Computed values

At the r2SCAN meta-GGA level, monoclinic AlGaTe3 in Cc shows a polycrystalline longitudinal sound velocity of 3.132 km/s, a polycrystalline transverse sound velocity of 1.851 km/s and a Debye temperature from elastic constants of 191.3 K.